Simulation summary

* TaN (space group P-62m), V_N–C complex, C coordinated by 5 Ta: r2SCAN+rVV10 on rescaled r2SCAN geometries (remark: not checked against measurements; the lowest interstitial has a host atom off its site, which may take a high barrier to reach; in the undisturbed crystal it would dissolve less, bind to vacancies much more strongly and perhaps move faster) binding energy of interstitial C to the vacancy (positive if they attract, without zero-point energy) 4.48 eV, binding energy of interstitial C to the vacancy (positive if they attract, with zero-point energy from r2SCAN) 4.48 eV
* HfZrO4 (space group Pc), Al–W defect pair (AlZr–WHf), polar orthorhombic phase, Hf and Zr in alternate (001) planes, charge -1, spin 1, about C1 symmetry, nucleus: O with 1 W at 2.03 Å, 1 Hf at 2.12 Å and 1 Zr at 2.16 Å, 2.03 Å from the atom with the most spin: r2SCAN on HSE06 geometries quadrupole coupling eQVzz/h of ¹⁷O 2.62 MHz, net spin on the atom (in its Voronoi cell) 0.079 electrons
* bare GaN (10-10) substrate, F atom (bonded to Si; one of 2 alike) of intact adsorbed SiF4, adsorbed at an areal density of 1.01/nm²: r2SCAN ΔSCF on r2SCAN+rVV10 geometries (remark: not checked against measurements; partly dissociated, with a bond stretched by over 18%) core-level F 1s binding-energy shift (relative to F bonded to Si in gaseous SiF4) -3.08 eV, initial-state part of the F 1s shift (relative to F bonded to Si in gaseous SiF4) -1.31 eV, final-state (screening) part of the F 1s shift (relative to F bonded to Si in gaseous SiF4) -1.77 eV
* surface reaction CH3OH(ads) → CH3(ads) + OH(ads) on CO-covered Mo(110) (12.5 CO per nm²), supercell area of 1.12 nm²: r2SCAN+rVV10//rev-vdW-DF2 (remark: the same calculation in rev-vdW-DF2 missed its lab check on clean surfaces' barriers) activation barrier from the adsorbed reactant 1.26 eV, reverse activation barrier from the separately adsorbed products 2.39 eV, energy of the transition state relative to the gas-phase reactant 0.33 eV, energy of the transition state less that on the clean surface, both relative to the gas 0.14 eV
* germanium dangling bond with two Si back-bonds and one Ge back-bond near the SiO2/Si0.5Ge0.5(001) interface, Si0.5Ge0.5 relaxed, 0.9 Å into the Si0.5Ge0.5 from interface 1, total charge 0, reaction: Ge-H + HF → Ge-F + H2: HSE06 (remark: one path at one site in one model; not checked against measurements) forward barrier 1.90 eV, reverse barrier 0.98 eV, reaction energy (final less initial state) 0.92 eV
* cluster-model (Si10, H-capped, (111)-like) corner SiH-Si bond under oxidation by H2O2 with NH3 in aqueous solution, multi-step oxidation pathway, 3 extra explicit waters, 1 mol L⁻¹ pre-associated etchant: r2SCAN-D4/SMD//B3LYP-D4 (remark: this method missed its lab check) Gibbs energy barrier at 25 °C (largest rise from the reactants or any minimum reached first) 57.2 kJ/mol, log10 of the Eyring rate per bond in s⁻¹ (25 °C, 1 mol/L of preassociated etchant) 2.8
* cubic GaAs, Ga–H defect pair (Ga(As)–H(i)), charge 0, spin 1/2, about Cs symmetry, nucleus: As with 4 Ga at 2.44 to 2.47 Å, 3.95 Å from the atom with the most spin, mean of 2 alike: DD-PBE0 on HSE06 geometries (remark: the isotropic part lacks core polarization) isotropic ⁷⁵As hyperfine coupling a 25.6 MHz, axial ⁷⁵As hyperfine coupling b (A∥ = a + 2b) 13.9 MHz
* reaction HF + Hf(OH)3(NHHf(OH)3) → Hf(OH)3(NH2) + HfF(OH)3 in aqueous solution, undissociated solutes at 1 mol L⁻¹ in pure water, no explicit solvent molecules: DLPNO-CCSD(T)/CBS//B3LYP-D4 plus ωB97M-V/SMD solvation (remark: checked against only a few measurements; the continuum hydrates HF too weakly) Gibbs energy of reaction at 25 °C -112.6 kJ/mol
* the reaction CH3CH2C(O)CHCCCH* + O* → CH2CH2C(O)CHCCCH* + OH* on Ir(100): r2SCAN+rVV10//rev-vdW-DF2 (remark: the same calculation in rev-vdW-DF2 missed its lab check; a lower path, on which other bonds change too, may exist) activation barrier from the separately adsorbed reactants 1.31 eV
* BN (space group F-43m), interstitial Pd, with the pure elements as reservoirs: r2SCAN with HSE06 band edges (remark: a lower state may be missing; not converged with the cell's size; not checked against measurements) formation energy with Fermi level in mid gap 18.72 eV, most stable charge with Fermi level in mid gap 0.00 e
* indium zinc oxide (amorphous, 1 In per 2 Zn), Zn atom (bonded to 4 O; 3.88 Å from the defect) (the higher in shift of 2 such) at an O vacancy (charge 0; the missing O was bonded to 4 Zn; nearest metals Zn at 1.6 Å, Zn at 1.7 Å, Zn at 1.8 Å, Zn at 2.4 Å and Zn at 3.4 Å): r2SCAN (remark: not checked against measurements; a learned potential made the glass; with the core hole its sign may differ) initial-state Zn 1s binding-energy shift (relative to its element's mean in the defect-free film) 0.40 eV, initial-state Zn 1s binding-energy shift (relative to the same atom without the defect) 0.02 eV
* monoclinic HfO2 (space group P21/c), Ta on Hf's site next to interstitial H, net spin 1 μB at charge +1 and 0 μB at charge 0, in a metastable form at charge +1: r2SCAN (remark: one charge is never the lowest (negative U); such energies were too low in their lab check) vertical photoionization energy (electron release from charge 0) 4.37 eV
* HfN (space group Fm-3m), free-standing (110) slab, 0.48 nm thick,, thickness of 3 atomic planes: PBEsol on rescaled r2SCAN geometries (remark: not checked against measurements) excess energy over the bulk crystal (0 K) 0.931 eV/atom, excess energy per nominal surface area (0 K) 3.14 J/m²
* O vacancy near the a-Al2O3/ZnO(11-20) interface, 3.5 Å inside amorphous Al2O3 from interface 2, site coordinated by 3 Al, Fermi level at the valence band maximum of ZnO, relative to O2 molecules: r2SCAN (remark: one site in one model; a nearby site is lower; a lower state of another sort isn't counted; not converged with the cell's size; a lower structure may be missing; not checked against measurements) formation energy (charge +2) 2.50 eV
* wurtzite AlN (space group P63mc), C on N's site next to C on N's site, charge -1, spin 1/2, about Cs symmetry, nucleus: Al with 2 N at 1.89 Å and 2 C at 1.94 to 1.97 Å, 1.97 Å from the atom with the most spin: PBEsol on HSE06 geometries (remark: the isotropic part lacks core polarization) isotropic ²⁷Al hyperfine coupling a -29.7 MHz, axial ²⁷Al hyperfine coupling b (A∥ = a + 2b) 12.1 MHz
* diamond (C), substitutional Pd atom (PdC), charge -2, spin 1, about C3v symmetry, nucleus: C with 3 C at 1.47 to 1.49 Å and 1 Pd at 1.88 Å, 1.88 Å from the atom with the most spin, mean of 3 alike: DD-PBE0 on HSE06 geometries isotropic ¹³C hyperfine coupling a 15.1 MHz, axial ¹³C hyperfine coupling b (A∥ = a + 2b) 15.5 MHz, net spin on the atom (in its Voronoi cell) 0.252 electrons
* ZnTe (space group F-43m), interstitial Na at the Te core of the 30° Shockley partial, Burgers vector 1/6⟨112⟩, line along ⟨110⟩, glide plane (111), lowest core structure found, one defect per 17.3 Å of line: HSE06 on r2SCAN geometries (remark: the same calculation in r2SCAN missed its lab check in Si; includes the potential of a charged line, which depends on the cell) binding energy to the dislocation (positive if they attract, charge +1) 0.96 eV
* CH3CH2I* dissociation to CH2CH2I* + H* on Cl/Ru(0001) with 5.9 Cl atoms/nm², supercell area of 1.02 nm²: optB88-vdW//rev-vdW-DF2 (remark: not checked against measurements) reaction energy (each species adsorbed separately) 0.62 eV
* cleavage of the Si–O bond by HF in water for the Si(OSiH3)F2-OSiH3 cluster model of SiO2, associative attack at 1 molar etchant, with 2 more water molecules included explicitly: DLPNO-CCSD(T)/CBS//B3LYP-D4 plus ωB97M-V/SMD solvation (remark: this method missed its lab check) Gibbs energy of the third transition state relative to the separated reactants (Si-O breaks, 25 °C) 46.3 kJ/mol, Gibbs energy of the product complex relative to the separated reactants (25 °C) 35.5 kJ/mol
* pristine wurtzite ZnO(10-10), surface Zn atom (bonded to 3 O, and to O of the adsorbate; level with the adsorbate-free surface's top heavy atom) beside reacted acetic acid (split into C2H3O2 (on Zn) and H (on O)), adsorbed at an areal density of 0.75/nm²: r2SCAN ΔSCF on r2SCAN+rVV10 geometries (remark: its calibration, in a metal, may not carry over; other products may be lower) core-level Zn 2p3/2 binding energy (from the vacuum level of the adsorbate-free surface, calibrated to one measured line) 1026.68 eV
* α-cristobalite SiO2(101) with 4.9 single silanols per nm², band of the O-H stretch of hydrogen-bonded OH bonded to Al and Si (one mode per cell) at the reacting site after the step Al-O-H* + Hf(NMe2)4 → Al-O-Hf(NMe2)3* + HNMe2 (earlier: AlMe3 monomer binds at O-H and loses Me as CH4, then H2O replaces the grafted group's Me with OH, releasing CH4 (twice)), 1.6 nm² cell: r2SCAN+rVV10 (remark: the product may have lower forms) mean length of the stretching bonds 0.988 Å, Cartesian force constant between the bond's two atoms (along the bond) 39.1 eV/Å², hydrogen-bond length from H to O 2.07 Å
* gas-phase reaction NbCl5(AsH3) → NbCl5 + AsH3: a collision-limit estimate on PBE0-D3(BJ) (remark: not checked against measurements) log10 of an upper bound on the high-pressure rate constant in s⁻¹ (200 °C) 12.1, log10 of an upper bound on the high-pressure rate constant in s⁻¹ (300 °C) 13.0
* free-standing TiO2 in the rutile structure (P42/mnm, (110) slab, thickness = 6 cation layers), 2×1 cell, bare, doped with 1 N for O and 1 F for O per 38 Å² cell, dopants in the outermost cation layer: LDA on r2SCAN+rVV10 geometries (remark: not checked against measurements) solution energy (taking up HF and NH3 and giving off H2O) 1.007 eV per N, change on doping in the vacuum-level step (face near the dopants minus far face) -0.25 eV
* diamond cubic Si (space group Fd-3m), Ge on Si's site next to Te on Si's site, charge +1, spin 1/2, about C3v symmetry, nucleus: Si with 3 Si at 2.33 to 2.34 Å and 1 Te at 2.64 Å, 4.39 Å from the atom with the most spin, mean of 3 alike: r2SCAN on HSE06 geometries (remark: probably depends on the cell's size; sensitive to the k-mesh) net spin on the atom (in its Voronoi cell) 0.085 electrons